With DFT-LDA, we obtain for substitutional C on the P site in trigonal CaCd2P2 in P-3m1 (1 in every 12 substituted) a substitutional energy of 4.0 eV.

Calculations on substitutional Mg on the Ga site in GaSb (1 in every 16 substituted) with PET-MAD-S 1.6+D3(BJ) (machine-learned potential) yield a substitutional energy of 0.1 eV.

With GGA-PBE, we obtain for substitutional Zn on the Al site (next to 6 Al, 2 Ni and 3 Pt) in monoclinic PtNiAl3 in Cm (1-in-18 doping, with -0.5% equibiaxial strain parallel to (11-20)) (remark: doubtful: it includes the strain energy of another functional's geometry) a substitutional energy of 0.9 eV.

With GGA-PBE, we obtain for substitutional vanadium on the Ti site (next to 4 C and 2 N) in tetragonal Ti2CN in P4/mmm (1 in every 16 substituted) a substitutional energy of 1.1 eV.